Calculated properties

We ran PET-OMAD-S (machine-learned potential) on AsSbSiZn (I212121, #24) and found that its isotropic shear modulus μ (Hill approximation) is 34.74 GPa, its polycrystalline Young's modulus (Hill) is 87.70 GPa, its maximum zone-centre vibrational frequency of the computational cell is 360.3 1/cm, its isotropic Poisson ratio (VRH) is 0.262, its longitudinal acoustic velocity (polycrystalline average) is 4.648 km/s and its speed of sound (shear waves, polycrystal) is 2.639 km/s.